Computed values

compound & theory & remark & nearest-neighbour distance to Ti at the saddle point for the most facile hop [Å] & adatom height at the transition state of the easiest hop, relative to the clean surface's outermost atom [Å] & magnitude of the adatom's Hirshfeld magnetic moment (spin only) at the easiest hop's transition state [μ_B] \\
\hline
V adatom on Ti(0001) & PBEsol & the program warned about an electronic state & 2.26 & 1.74 & 2.36 \\